Computed values

- TiSiC2 [Pmc21, no. 26]: OFR2 effective mass of electrons 1.01 m_e
- Cs2SiH6 [P-3m1, no. 164]: r2SCAN meta-GGA effective mass of electrons 0.41 m_e
- ZrPtSSe3 [Cm, no. 8]: r2SCAN+rVV10 effective mass of electrons 0.45 m_e
- Bi2InSbSTe5 [Pm, no. 6]: r2SCAN+D3(BJ) (remark: doubtful) effective mass of electrons 0.18 m_e
- ordered Sc0.2In0.6Ga0.2N [R3m, no. 160]: HISS effective mass of electrons 0.20 m_e
- LuInI6 [C2, no. 5], free-standing 2D crystal, thickness of 2 layers: PBEsol+D3 effective mass of electrons 0.84 m_e
- Mg2Hg4S2TeSe3 [P1, no. 1]: r2SCAN meta-GGA effective mass of electrons 0.08 m_e
- BaCa2MgSi2O8 [P-3, no. 147]: TASK effective mass of electrons 2.11 m_e
- ordered Rb2Zr0.5Ti0.5Sb2 [I222, no. 23]: DFT (PBEsol) (remark: doubtful: the gap is so narrow that the bands may be inverted) effective mass of electrons 2.56 m_e
- ordered MoSe1.5Te0.5 [C2/m, no. 12]: HISS+SOC effective mass of electrons 0.52 m_e
- MgCd2S2Te [P3m1, no. 156]: OFR2 effective mass of electrons 0.14 m_e
- ordered Zn0.5Cd0.5SiAs2 [I-4, no. 82]: r2SCAN meta-GGA effective mass of electrons 0.10 m_e